MoO5S (P2_1/m), temperature: 300
functional: Boltzmann equation in the hybrid HSE06
remark: without scattering by spins
HSE06-BTE ⟨κl⟩ at 300 K: 2.84 W/m-K
HSE06 lattice thermal conductivity along the least conductive direction at 300 K: 1.63 W/m-K
ratio of the largest to the smallest principal lattice thermal conductivity at 300 K calculated with the HSE06 hybrid functional: 2.5

BeGeP2Se2Zn2 (P-4m2), temperature: 300
functional: Boltzmann equation in the hybrid HSE06
HSE06-BTE ⟨κl⟩ at 300 K: 27.75 W/m-K
lattice thermal conductivity along the least conductive direction at 300 K (BTE, HSE06): 19.06 W/m-K
highest-to-lowest directional ratio of lattice thermal conductivity κl at 300 K obtained by solving the BTE with HSE06: 1.68
average phonon linewidth as a percentage of frequency at 300 K from a BTE calculation at the HSE06 level: 0.62 %
coherence fraction κC/κL at 300 K (HSE06, BTE): 0.31 %